Simulation summary

Formula  Space group  System  Functional  Result
Rb2(OH)Br  P21/m  Cl on O's site, in the growth that favours it most  r2SCAN+rVV10 with HSE06 band edges  formation energy with Fermi level at valence band top (charge +1) 0.04 eV
K2Zr(BO3)2  R-3m, rhombohedral  Nb at the Zr position  r2SCAN with HSE06 band edges  classical barrier to nonradiative capture (hole capture at charge 0) 1.57 eV